harmonic transition-state theory on r2SCAN+rVV10//rev-vdW-DF2 gives the Langmuir–Hinshelwood step H<sub>2</sub>* + O* → OH* + H* on Si-terminated tetragonal MoSi<sub>2</sub>(112) (remark: the same calculation in rev-vdW-DF2 missed its lab check on barriers; the surface itself rearranges) a log10 of the forward rate constant in site⁻¹ s⁻¹ at 200 °C and unit coverages of 2.7, a log10 of the forward rate constant in site⁻¹ s⁻¹ at 300 °C and unit coverages of 3.9, a log10 of the forward rate constant in site⁻¹ s⁻¹ at 400 °C and unit coverages of 4.7 and a lg(k<sub>rev</sub>/s⁻¹) at 300 °C, site-normalised, unit coverages of -2.7.

harmonic transition-state theory on rev-vdW-DF2 predicts that SiH<sub>2</sub>Cl<sub>2</sub>* → SiH<sub>2</sub>Cl* + Cl* on Si-terminated CoSi<sub>2</sub>(111) with 16.1 Si/nm² preadsorbed (slab cell with a surface area of 1.12 nm²) (remark: this method missed its lab check on clean surfaces' barriers) has a log10 k<sub>f</sub>(200 °C) in s⁻¹ of 5.0, a log10 k<sub>f</sub>(300 °C) in s⁻¹ of 6.2, a log10 k<sub>f</sub>(400 °C) in s⁻¹ of 7.1, a lg(k<sub>rev</sub>/s⁻¹) at 300 °C, site-normalised, unit coverages of -0.9 and a log10 of the reaction probability per incident gas molecule at 300 °C of -6.9.

harmonic transition-state theory on optB88-vdW//rev-vdW-DF2 predicts that Co(0001): cyclo[C(CH<sub>2</sub>CH<sub>3</sub>)CH<sub>2</sub>CH<sub>2</sub>CH<sub>2</sub>CH]* → cyclo[C(CH<sub>2</sub>CH<sub>3</sub>)CH<sub>2</sub>CH<sub>2</sub>CHCH]* + H* (remark: the same calculation in rev-vdW-DF2 missed its lab check on barriers) has a log10 k<sub>f</sub>(200 °C) in s⁻¹ of 9.5, a log10 k<sub>f</sub>(300 °C) in s⁻¹ of 10.1, a log10 k<sub>f</sub>(400 °C) in s⁻¹ of 10.6, a lg(k<sub>rev</sub>/s⁻¹) at 300 °C, site-normalised, unit coverages of 8.1 and a log10 of the reaction probability per incident gas molecule at 300 °C of 0.0.

harmonic transition-state theory on optB88-vdW//rev-vdW-DF2 gives AlH(CH<sub>2</sub>CHCH<sub>2</sub>)* → AlH* + CH<sub>2</sub>CHCH<sub>2</sub>* on Al/Ni-terminated NiAl(110) (remark: the same calculation in rev-vdW-DF2 missed its lab check on barriers) a log10 k<sub>f</sub>(200 °C) in s⁻¹ of 4.4, a log10 k<sub>f</sub>(300 °C) in s⁻¹ of 5.6, a log10 k<sub>f</sub>(400 °C) in s⁻¹ of 6.5 and a lg(k<sub>rev</sub>/s⁻¹) at 300 °C, site-normalised, unit coverages of 9.4.

harmonic transition-state theory on rev-vdW-DF2 gives dissociation of adsorbed CH<sub>2</sub>CHCHC into CHCHCHC* and H* on Al-terminated RuAl(100) (remark: this method missed its lab check on barriers) a log10 k<sub>f</sub>(200 °C) in s⁻¹ of 2.0, a log10 k<sub>f</sub>(300 °C) in s⁻¹ of 4.0, a log10 k<sub>f</sub>(400 °C) in s⁻¹ of 5.4 and a lg(k<sub>rev</sub>/s⁻¹) at 300 °C, site-normalised, unit coverages of 7.3.

harmonic transition-state theory on r2SCAN+rVV10//rev-vdW-DF2 predicts that the surface reaction Al(CH<sub>3</sub>)<sub>2</sub>BrCl* → Al(CH<sub>3</sub>)<sub>2</sub>Cl* + Br* on the Al-terminated γ-TiAl(110) surface (remark: the same calculation in rev-vdW-DF2 missed its lab check on barriers; the slab's lower magnetic state isn't used) has a log10 k<sub>f</sub>(200 °C) in s⁻¹ of 6.9, a log10 k<sub>f</sub>(300 °C) in s⁻¹ of 7.9, a log10 k<sub>f</sub>(400 °C) in s⁻¹ of 8.6 and a lg(k<sub>rev</sub>/s⁻¹) at 300 °C, site-normalised, unit coverages of 6.6.

harmonic transition-state theory on RPBE//rev-vdW-DF2 gives the ε-TaN(10-11) surface reaction TaNBr<sub>3</sub>(ad) + H(ad) → TaNBr<sub>2</sub>(ad) + HBr(ad) (N termination) (remark: only an estimate, as no saddle converged) a log10 of the forward rate constant in site⁻¹ s⁻¹ at 200 °C and unit coverages of -9.9, a log10 of the forward rate constant in site⁻¹ s⁻¹ at 300 °C and unit coverages of -5.7, a log10 of the forward rate constant in site⁻¹ s⁻¹ at 400 °C and unit coverages of -2.8 and a lg(k<sub>rev</sub>/s⁻¹) at 300 °C, site-normalised, unit coverages of 11.0.

harmonic transition-state theory on r2SCAN+rVV10//rev-vdW-DF2 predicts that the reaction Si2* → 2 Si* on Si-terminated TaSi2(10-12) (remark: the same calculation in rev-vdW-DF2 missed its lab check on barriers; the surface itself rearranges; the saddle has no imaginary mode on a rigid slab) has a log10 k<sub>f</sub>(200 °C) in s⁻¹ of 4.0, a log10 k<sub>f</sub>(300 °C) in s⁻¹ of 5.6 and a log10 k<sub>f</sub>(400 °C) in s⁻¹ of 6.7.

harmonic transition-state theory on r2SCAN+rVV10//rev-vdW-DF2 predicts that the CC(O)CHCO* fragmentation step giving CHC(C)O* + CO* on an Mo(111) slab (remark: the same calculation in rev-vdW-DF2 missed its lab check on barriers) has a log10 k<sub>f</sub>(200 °C) in s⁻¹ of 5.5, a log10 k<sub>f</sub>(300 °C) in s⁻¹ of 6.8, a log10 k<sub>f</sub>(400 °C) in s⁻¹ of 7.8 and a lg(k<sub>rev</sub>/s⁻¹) at 300 °C, site-normalised, unit coverages of 4.3.

harmonic transition-state theory on rev-vdW-DF2 gives the reaction SiH2Br* → SiH2* + Br* on Si-terminated TiSi(210) (axes b < c < a) (remark: this method missed its lab check on barriers) a log10 k<sub>f</sub>(200 °C) in s⁻¹ of 12.1, a log10 k<sub>f</sub>(300 °C) in s⁻¹ of 12.2, a log10 k<sub>f</sub>(400 °C) in s⁻¹ of 12.3 and a lg(k<sub>rev</sub>/s⁻¹) at 300 °C, site-normalised, unit coverages of 11.1.

harmonic transition-state theory on r2SCAN+rVV10//rev-vdW-DF2 gives the CF<sub>2</sub>C(O)CC(CF<sub>3</sub>)O* fragmentation step giving CC(CF<sub>3</sub>)O* + CF<sub>2</sub>CO* on an Rh(211) slab (remark: the same calculation in rev-vdW-DF2 missed its lab check on barriers; the slab's lower magnetic state isn't used) a log10 k<sub>f</sub>(200 °C) in s⁻¹ of 3.3, a log10 k<sub>f</sub>(300 °C) in s⁻¹ of 5.0, a log10 k<sub>f</sub>(400 °C) in s⁻¹ of 6.2 and a lg(k<sub>rev</sub>/s⁻¹) at 300 °C, site-normalised, unit coverages of -3.6.

harmonic transition-state theory on optB88-vdW//rev-vdW-DF2 predicts that Al(N(CH<sub>3</sub>)<sub>2</sub>)2Cl* → Al(N(CH<sub>3</sub>)<sub>2</sub>)2* + Cl* on the Al/Rh-terminated RhAl(110) surface (remark: the same calculation in rev-vdW-DF2 missed its lab check on barriers) has a log10 k<sub>f</sub>(200 °C) in s⁻¹ of 7.8, a log10 k<sub>f</sub>(300 °C) in s⁻¹ of 8.9, a log10 k<sub>f</sub>(400 °C) in s⁻¹ of 9.6, a lg(k<sub>rev</sub>/s⁻¹) at 300 °C, site-normalised, unit coverages of 10.9 and a log10 of the reaction probability per incident gas molecule at 300 °C of 0.0.

harmonic transition-state theory on RPBE//rev-vdW-DF2 gives the dissociation of adsorbed SiClF<sub>2</sub> into adsorbed SiClF and F on Ni/Si-terminated NiSi(010) (b < a < c setting) a log10 k<sub>f</sub>(200 °C) in s⁻¹ of 8.3, a log10 k<sub>f</sub>(300 °C) in s⁻¹ of 9.1, a log10 k<sub>f</sub>(400 °C) in s⁻¹ of 9.7 and a lg(k<sub>rev</sub>/s⁻¹) at 300 °C, site-normalised, unit coverages of 5.4.

harmonic transition-state theory on optB88-vdW//rev-vdW-DF2 gives the elementary step Mo(NH)Br<sub>2</sub>* → MoNBr<sub>2</sub>* + H* on β-Mo<sub>2</sub>N(001) (Mo/N termination) (remark: the same calculation in rev-vdW-DF2 missed its lab check on barriers; a lower path, on which other bonds change too, may exist) a log10 k<sub>f</sub>(200 °C) in s⁻¹ of 2.5, a log10 k<sub>f</sub>(300 °C) in s⁻¹ of 4.5, a log10 k<sub>f</sub>(400 °C) in s⁻¹ of 5.9 and a lg(k<sub>rev</sub>/s⁻¹) at 300 °C, site-normalised, unit coverages of 1.4.

harmonic transition-state theory on optB88-vdW//rev-vdW-DF2 predicts that IrCl<sub>2</sub>* dissociation to IrCl* + Cl* on Si-terminated IrSi(011) (cell axes ordered b < a < c) (remark: the same calculation in rev-vdW-DF2 missed its lab check on barriers; the saddle has no imaginary mode on a rigid slab) has a log10 k<sub>f</sub>(200 °C) in s⁻¹ of 12.9, a log10 k<sub>f</sub>(300 °C) in s⁻¹ of 12.8, a log10 k<sub>f</sub>(400 °C) in s⁻¹ of 12.8 and a lg(k<sub>rev</sub>/s⁻¹) at 300 °C, site-normalised, unit coverages of 7.2.

harmonic transition-state theory on optB88-vdW//rev-vdW-DF2 gives the dissociation of adsorbed CH<sub>3</sub>C(N)CHO into adsorbed CH<sub>3</sub>C(CH)N and O on Cu(111) (remark: the same calculation in rev-vdW-DF2 missed its lab check on barriers) a log10 k<sub>f</sub>(200 °C) in s⁻¹ of -8.9, a log10 k<sub>f</sub>(300 °C) in s⁻¹ of -5.1, a log10 k<sub>f</sub>(400 °C) in s⁻¹ of -2.5 and a lg(k<sub>rev</sub>/s⁻¹) at 300 °C, site-normalised, unit coverages of 4.1.